Simulation summary

Within GGA-PBEsol, InRh₂Fe (P4/mmm, No. 123) (uniaxial strain ∥ [100]: -1.5%) is found to have a magnetization M of 1.06 μ_B/atom. Ga₂In₃P₄Sb (R3m, No. 160) was studied in r²SCAN (remark: without LO-TO splitting), where its highest-frequency Γ mode without LO–TO splitting equals 358 cm^-1. Within PET-OMat-S (machine-learned potential), OsMn₅V₄ (Cmmm, No. 65) is found to have a cell volume per atom of 12.2 A^3/atom. Within GGA-PBEsol, LiNO₃ (R-3c, No. 167) is found to have a calculated lowest direct bandgap of 3.474 eV. Within GGA-PBEsol, KNaCu2Se2 (P-3m1) (-1% biaxial strain in the (0001) plane) (remark: without LO-TO splitting) is found to have a highest-frequency Γ mode without LO–TO splitting of 223 cm^-1. Within rVV10, CdNbI₄ (C2/m, No. 12) is found to have a lowest zone-center optical phonon frequency (negative if imaginary) of 42.15 cm^-1. Within r2SCAN+rVV10+SOC, SnZn₂Hf₂ (Cmmm, No. 65) is found to have an E_form of -0.32 eV atom⁻¹. KNaO (P4/nmm) was studied in LDA, where its E_form equals -1.46 eV atom⁻¹. ZnLiPO₄ (I-4, No. 82) (uniaxial [100] strain of +1%, laterally clamped) was studied in HSE, where its calculated bandgap energy equals 6.20 eV. Within GGA-PBEsol, Au₆Fr₂SeS₃ (Cm, No. 8) is found to have a harmonic mean of the directional hole effective masses of 0.459 m0, an isotropic shear modulus μ (Hill approximation) of 5.23 GPa, an aggregate Young's modulus Y (VRH) of 13.65 GPa, a highest phonon frequency at q = 0 for the cell used in the calculation of 338.6 cm^-1, an excess enthalpy over a mechanical mixture of P-3m1 FrAu₃Se₂ and P-3m1 FrAu₃S₂ of 0.737 meV per atom and a Voigt-Reuss-Hill Poisson ratio ν_VRH of 0.305. Within rVV10, AlInTeS₂ (Cm, No. 8) (remark: doubtful: the cell and its end members may not have kept one structure) is found to have an excess enthalpy over a mechanical mixture of C2/m InAlS₃ and C2/m InAlTe₃ of 55.62 meV per atom. ZnCuSb (Cmcm, No. 63) (in the CuZnBi lattice) was studied in r2SCAN+rVV10, where its average nearest-neighbour interatomic distance equals 2.604 Å and its ⟨d⟩ from the Sb site to its 6 NNs equals 2.906 Å. Y₂SiSe (R-3m, No. 166) was studied in PET-OMAD-S (machine-learned potential) (remark: without LO-TO splitting), where its highest-frequency Γ mode without LO–TO splitting equals 312 cm^-1. NiPdCaP₂ (I-4m2, No. 119) (uniaxial [001] strain of +3.6%, laterally clamped) was studied in GGA-PBEsol, where its density of electronic states g(E) within roughly 0.2 eV on either side of the Fermi level equals 0.469 states/eV per atom, its energy difference ΔE with respect to the unstrained lattice equals 13.42 meV per atom and its longitudinal stress in uniaxial tension (+) or compression (−) equals 7.383 GPa. Within r²SCAN, EuGe₂ (I4/mmm, No. 139) is found to have a magnetization M of 2.27 μ_B/atom. Sc3AlN4 (Pm-3m) (-1.5% uniaxial strain along [001]) was studied in GGA-PBEsol (remark: without LO-TO splitting), where its highest-frequency Γ mode without LO–TO splitting equals 585 cm^-1. Lu₂SrBaSe₆ (Cm, No. 8) was studied in r²SCAN, where its cell volume per atom equals 31.4 A^3/atom. AlGaSrTeSe₃ (Aem2, No. 39) (in the SrInAlTeSe₃ lattice) was studied in r²SCAN, where its lowest zone-center optical phonon frequency (negative if imaginary) equals 42.71 cm^-1, its relative permittivity ε_r (electronic contribution, averaged over directions) equals 5.644 and its mean long-wavelength refractive index equals 2.376. Within rVV10, PtVS₃Te (P3m1, No. 156) is found to have a bulk elastic modulus of 42 GPa. Within HSE, PdTiGe (P6₃/mmc, No. 194) is found to have a calculated bandgap energy of 0.00 eV. Ta2WSiC4 (P3m1) was studied in GGA-PBEsol, where its bulk elastic modulus equals 227 GPa. Within r²SCAN, Ga₃In₂As₄Sb (R3m, No. 160) (+2% (0001) biaxial strain) is found to have a lattice strain Δd/d_0 of the (0001) planes of -0.968 %. Within LAK, Zn₂Ir₂LaB (P4/mmm, No. 123) is found to have a density of electronic states g(E) within roughly 0.2 eV on either side of the Fermi level of 0.221 states/eV per atom. PdLiP (F-43m, No. 216) was studied in rMS-RPBEl, where its E_form equals -0.45 eV atom⁻¹.